DFT results

Calculations on Ca₂TiGeN₄ in I-4, tetragonal with TPSS yield a computed band gap of 3.00 eV.
With MACE-MPA-0+D3(BJ) (machine-learned potential), we obtain for an ultrathin sheet of ordered SnS₁.₅Se₀.₅ in Cm, monoclinic (2 layers) a cleavage energy of 0.37 J/m².
Calculations on TaSiC2 in P3m1 with DFT-PBE yield a bulk modulus of 197 GPa.
Calculations on α-tin(II) oxide with optB86b-vdW (remark: doubtful: it includes the strain energy of another functional's geometry) yield a formation energy of -1.47 eV per atom. Experiment gives SnO (P4/nmm) a formation enthalpy of -280.71 kJ/mol (tetragonal, 298 K).
With PBE+D3(BJ), we obtain for a (010)-oriented surface of PbCl2-type calcium difluoride (3.6 Å film) (remark: doubtful: it includes the strain energy of another functional's geometry) a surface energy of 0.43 J/m². Experimentally, CaF2 (phase not stated) has a surface energy of 0.45 J/m² (78 K).
With DFT-PBEsol, we obtain for Ag₃NbO₄ in C2/c, monoclinic a density of 6.710 g/cm³, a mean distance to the nearest neighbour of 1.971 Å, a lattice constant a of 9.827 Å, a lattice constant b of 5.088 Å, a lattice constant c of 10.53 Å and a β of the conventional cell of 115.4 °.
Calculations on a Pb_Al center in aluminum monophosphide (AlP) in I-4m2, tetragonal (under -0.8% of biaxial strain in the (001) plane, 6.25% Pb) with PBEsol+D3(BJ) yield a computed widest gap near the Fermi level of 1.018 eV and a computed gap between filled and empty levels of 0.000 eV. When undoped AlP (F-43m) is measured, the band gap is 2.52 eV.
With DFT-PBE, we obtain for a neutral Br_Pb center in caesium lead bromide (CsPbBr₃) in I4/mcm, tetragonal (30-atom cell, from the pure elements) (remark: doubtful) a formation energy of 3.65 eV.
Calculations on AlIn in P4/mmm with PBE+D3(BJ) yield a volume of 21.1 Å³ per atom.
Calculations on Si₃CSn₂ in P3m1, trigonal with DFT (LDA) yield a density of states within about 0.4 eV of the Fermi level of 0.149 states/eV per atom.
With HSE06@PBE, we obtain for a (010)-oriented surface of monoclinic hafnium(IV) oxide (5.2 Å film) an ionization potential of 5.05 eV.
Calculations on a (001)-oriented surface of Ti₂MoSi₆ in C222, orthorhombic (6.5 Å film) with DFT (LDA) yield a work function of 3.92 eV.